Calculated properties

Q: What does PBEsol give for In4NP3 (R3m, no. 160) (+1% biaxial strain in the (0001) plane) (remark: without LO-TO splitting)?
A: The highest zone-center phonon is 490 cm-1.

Q: What does HSEsol give for vanadium disilicide (VSi2) (Cmcm, no. 63) (on the lattice of TiSi2) (remark: without LO-TO splitting)?
A: The highest zone-center phonon is 415 cm-1.

Q: What does r2SCAN give for TaCu3 (Fm-3m, no. 225)?
A: The formation energy is 0.1 eV/atom.

Q: What does r2SCAN give for VRh2Pd (P4/mmm, no. 123)?
A: The mean Fermi velocity is 3.168 10⁵ m/s, the Drude plasma energy (mean over directions) is 4.824 eV, the Drude plasma energy (in the basal plane) is 4.910 eV, the Drude plasma energy (along c) is 4.648 eV, the resistivity times mean free path, ρλ (mean over directions) is 8.407 10⁻¹⁶ Ω m² and the resistivity times mean free path, ρλ (in the basal plane) is 8.217 10⁻¹⁶ Ω m².